DFT results

- Al1 Hf1 N1 Ti1 Zr1 (Pmma), 2 + 2 superlattice: optB88-vdW density of electronic states g(E) within roughly 0.4 eV on either side of the Fermi level 0.579 states/eV per atom
- ordered Ta0.5Nb0.5Te2 (P3m1), 4 + 4 superlattice: r2SCAN+D3(BJ) density of electronic states g(E) within roughly 0.4 eV on either side of the Fermi level 0.706 states/eV per atom
- Ti2Rh (I4/mmm): HSE06 density of electronic states g(E) within roughly 0.4 eV on either side of the Fermi level 0.363 states/eV per atom
- Co2 Nb3 Ni2 Ta1 (I4mm), 1 + 1 superlattice: r2SCAN density of electronic states g(E) within roughly 0.4 eV on either side of the Fermi level 0.827 states/eV per atom